Computed values

Formula & Symmetry & Functional & Result \\
\hline
InSc₃Cd₂O₈ & #166 & revM11 & calculated band gap 9.57 eV \\
Mg4CuAl & I422 & PBEsol & resistivity times mean free path, ρλ (along c) 11.33 10⁻¹⁶ Ω m² \\